First-principles data

In4Se5 [P-3m1, No. 164] by r2SCAN meta-GGA → G-modulus 13 GPa, E 34 GPa
SnBi6Sb2Se [C2, No. 5] by r2SCAN+rVV10 → G-modulus 17 GPa, E 46 GPa
CsRb3(SeH)2I2 [R3m, No. 160] by r2SCAN+rVV10 → G-modulus 5 GPa, E 14 GPa
Y2AlGe2 [Immm, No. 71] by r2SCAN meta-GGA → G-modulus 56 GPa, E 138 GPa